Within DFT (r2SCAN), the neutral H interstitial in tetragonal ZnNi$_6$Fe [P4/mmm] (32-atom cell) is found to have a D(E) averaged from about 0.4 eV below to about 0.4 eV above E$_F$ of 0.600 states/eV per atom, a spin polarization near the Fermi level of -49.43 %, a M$_{tot}$ per cell of 25.21 Bohr magnetons and a maximum site-projected spin moment of 3.107 Bohr magnetons.